First-principles data

| crystal | symmetry | case | measured | theory | remark | result |
|---|---|---|---|---|---|---|
| RhNi3 | P6_3/mmc, #194 | (0001) surface plane, 8.2 Å thick | - | r2SCAN | - | spin polarisation near the Fermi level -76.04 %; largest spin moment on one atom 1.041 μB |
| Mg3Al2Si3O12 | Ia-3d, #230 | neutral O vacancy, supercell of 80 atoms | undoped Mg3Al2Si3O12 (pyrope, Ia-3d): band gap 8.7 eV (300 K, normal-incidence specular reflectance) | r2SCAN | - | calculated widest gap near the Fermi level 4.092 eV; calculated gap between filled and empty levels 4.092 eV |
| Ag2GaBO4 | I-4, #82 | - | - | BLYP | - | volume 12 Å³/atom |
| Ba2RhBiN | P4/mmm, #123 | - | - | HSEsol | - | density of states within about 0.4 eV of the Fermi level 0.294 states/eV per atom |
| AgCu2Zn3 | P4/mmm | (110) surface, 6.0 Å film | - | HSE06 | - | calculated band gap 0.0 eV |
| MnP-type platinum monosilicide | - | Pt-site Rh, 12.5% Rh-doped | - | rev-vdW-DF2 | - | density of states within about 0.4 eV of the Fermi level 0.236 states/eV per atom |
| Ti2VO6 | Pnnm | - | - | HSE12s | - | magnetic moment 0.1 μB/atom |
| Ti3Ru3Ni2Al2 | Amm2, #38 | (010) surface plane, 8.3 Å thick | - | r2SCAN+rVV10 | - | surface energy 2.6 J/m2 |
| Co7Ge3 | C2/m, #12 | - | - | PBEsol | without LO-TO splitting | highest zone-center phonon 320 cm-1 |
| CoNi3CuAl5 | P4mm | neutral Ni-on-Cu antisite, 40-atom cell | - | r2SCAN | - | largest shift of a host atom 0.045 Å |
| SrPdNiZn | R3m | (11-20) surface, 6.4 Å film | - | r2SCAN | - | mean distance to the nearest neighbour 2.560 Å; distance between the film's outermost nuclei 4.474 Å; shortest distance between two atoms 2.395 Å |
| Ag2Cu7 | C2/m, #12 | - | - | PBEsol | without LO-TO splitting | highest zone-center phonon 254 cm-1 |